Computed values

* NbSeSH (space group R3m, rhombohedral), -1.5% axial strain in the [11-20] direction: TM (remark: doubtful) effective mass of electrons 0.66 m_e
* AuNCO (space group Pm, monoclinic): r2SCAN+rVV10 effective mass of electrons 0.55 m_e
* MnCl2 (space group P4/nbm, tetragonal): r2SCAN meta-GGA effective mass of electrons 1.00 m_e
* β-cristobalite SiO2 (space group I-42d): GLLB-SC effective mass of electrons 0.60 m_e; vs experiment: SiO2 (amorphous): electron mass 0.5 m_e (film, tunnelling effective mass, thermally grown thin oxide, Fowler-Nordheim tunnelling)
* Be2Si2P3As (space group C2): GLLB-SC effective mass of electrons 0.34 m_e
* BaSrPb2Te4 (space group P2/m): DFT-LDA effective mass of electrons 0.19 m_e
* C10H8I2N2Pt (space group C2/c, monoclinic): r2SCAN+D3(BJ) (remark: doubtful) effective mass of electrons 2.87 m_e
* Be2Ge2P3Bi (space group C2, monoclinic): WC (remark: doubtful: the gap is so narrow that the bands may be inverted) effective mass of electrons 0.30 m_e
* C16H6S6 (space group C2/c, monoclinic), at a pressure of 6 GPa: r2SCAN+D3(BJ) effective mass of electrons 1.82 m_e
* C4H3IN2 (space group Pnma, orthorhombic): PBEsol+D3(BJ) effective mass of electrons 1.05 m_e
* pyrite-type PtN2, (001)-plane biaxial strain: +0.8%: GGA-PBEsol (remark: doubtful) effective mass of electrons 0.68 m_e
* C2P2O6S2 (space group C2/c), at 6 GPa: rVV10 (remark: doubtful: two programs disagree under rVV10) effective mass of electrons 1.08 m_e